First-principles data

The (100) surface of Co8Pt3 [C2/m] (11.7 Å film) was studied in r2SCAN meta-GGA, where its mean NN distance equals 2.482 Å, its extent of the slab's atomic coordinates along the surface normal equals 11.21 Å and its shortest interatomic distance equals 2.352 Å.

Within HSE06 hybrid DFT, Bi<sub>2</sub>Rh [P-1, no. 2] is found to have a computed bandgap energy of 0.00 eV. Experimentally, Bi2Rh (phase not stated) has a band gap of 0 eV (a metal, no gap).

Within r2SCAN meta-GGA, WSSe [Pmma, no. 51] (remark: doubtful: it includes the strain energy of another functional's geometry) is found to have a formation enthalpy of -0.75 eV atom⁻¹.

The (010) face of RuMoNb<sub>3</sub> [Cmcm, no. 63] (film thickness 16.1 Å) was studied in vdW-DF-cx, where its work function equals 3.39 eV.

Within r2SCAN meta-GGA, the (100) face of InZnCsP<sub>2</sub> [C2/m, no. 12] (film thickness 13.3 Å) is found to have a VBM depth below vacuum of 3.69 eV.

Within mBEEF, neutral interstitial Ra (Ra<sub>i</sub>) in CoRaTeO<sub>6</sub> [P312, no. 149] (27-atom supercell, referenced to the pure elements) (remark: doubtful: it includes the strain energy of another functional's geometry) is found to have a formation energy of -3.28 eV.

Within HSE12, a sheet of Ag2HfCl6 is found to have a VBM depth below vacuum of 8.22 eV.

A neutral Pd-on-Sn antisite (PdSn) in SnPdZr [P6<sub>3</sub>/mmc, no. 194] (periodic cell with 36 atoms) was studied in r2SCAN meta-GGA, where its mean outward relaxation of the nearest neighbours around the defect equals -0.026 Å and its maximum change in position of a host atom equals 0.297 Å.